Simulation summary

an extra Ir atom in amorphous LaAlO3, charge 0, mean over cells by DFT-r2SCAN (remark: a learned potential made the glass) -> Bader charge of Ir in the initial state of the migration -0.17 e, net spin moment at the initial site of the migration path 1 μ_B, Ir nearest-neighbor distance before migration 1.98 Å, lattice strain energy of the amorphous network before the migration jump 1.11 eV
Ta4N3 (I4/mmm), Ir substitutional on Ta (Ir_Ta), defect rock-salt structure with ordered vacancies, lowest of the crystallographically distinct sites by DFT-r2SCAN -> partial charge on iridium from Bader analysis -0.83 e, Ir site moment, m(Ir) 0 μ_B, defect relaxation volume 3.9 Å3, shortest iridium-nitrogen distance 2.52 Å, shortest iridium-tantalum distance 2.56 Å
W (Pm-3n), Ir migration by the interstitial mechanism by DFT-r2SCAN -> Bader charge on Ir at the saddle point -1.44 e, Ir magnetic moment at the saddle point 0 μ_B, transition-state relaxation volume 23.0 Å3, shortest Ir-W interatomic distance at the saddle point 2.23 Å